DFT results

We ran DFT (PBEsol) on TiAl8 [I4/mmm] (remark: without LO-TO splitting) and found that its highest phonon wavenumber at q = 0 (without LO–TO splitting) is 296 cm^-1. We ran DFT (PBEsol) on YGa3Al2 [P-3m1] (remark: without LO-TO splitting) and found that its highest phonon wavenumber at q = 0 (without LO–TO splitting) is 269 cm^-1. We ran DFT (PBEsol) on Ti2Nb3N5 [I4/mmm] (remark: without LO-TO splitting) and found that its highest phonon wavenumber at q = 0 (without LO–TO splitting) is 603 cm^-1. When CdZn4Se4Te [Imm2] is calculated with MACE-MPA-0+D3(BJ) (machine-learned potential) (remark: without LO-TO splitting), the highest phonon wavenumber at q = 0 (without LO–TO splitting) is 231 cm^-1. We ran DFT (PBEsol) on Na2CrO4 [I-42m] (remark: without LO-TO splitting) and found that its highest phonon wavenumber at q = 0 (without LO–TO splitting) is 912 cm^-1. When Zr2Mo3Si4 [P21/c] is calculated with MACE-MPA-0 (machine-learned potential) (remark: without LO-TO splitting), the highest phonon wavenumber at q = 0 (without LO–TO splitting) is 393 cm^-1. We ran MACE-MPA-0 (machine-learned potential) on CaYSeS [R3m] (remark: without LO-TO splitting) and found that its highest phonon wavenumber at q = 0 (without LO–TO splitting) is 242 cm^-1. We ran DFT (PBEsol) on Ti2Mo5 [R-3m] (remark: without LO-TO splitting) and found that its highest phonon wavenumber at q = 0 (without LO–TO splitting) is 286 cm^-1. We ran DFT (PBEsol) on BaAuIn3 [I4mm] (remark: without LO-TO splitting) and found that its highest phonon wavenumber at q = 0 (without LO–TO splitting) is 153 cm^-1. We ran MACE-MPA-0 (machine-learned potential) on HfTiNiSi3 [Amm2] (remark: without LO-TO splitting) and found that its highest phonon wavenumber at q = 0 (without LO–TO splitting) is 317 cm^-1. When Ta3MoN4 [P2/m] is calculated with DFT (PBEsol) (remark: without LO-TO splitting), the highest phonon wavenumber at q = 0 (without LO–TO splitting) is 613 cm^-1. When HfPt2Si2 [I4/mmm] is calculated with DFT (PBEsol) (remark: without LO-TO splitting), the highest phonon wavenumber at q = 0 (without LO–TO splitting) is 567 cm^-1. We ran EAM (force field) on TaPt4 [I4/m] (remark: without LO-TO splitting) and found that its highest phonon wavenumber at q = 0 (without LO–TO splitting) is 144 cm^-1. When Ga2S2Te [Cc] is calculated with DFT (PBEsol) (remark: without LO-TO splitting), the highest phonon wavenumber at q = 0 (without LO–TO splitting) is 376 cm^-1. We ran DFT (PBEsol) on Y2HfP3 [I4/mmm] (remark: without LO-TO splitting) and found that its highest phonon wavenumber at q = 0 (without LO–TO splitting) is 342 cm^-1. When CdZn4S3Se2 [I-4m2] is calculated with DFT (PBEsol) (remark: without LO-TO splitting), the highest phonon wavenumber at q = 0 (without LO–TO splitting) is 315 cm^-1.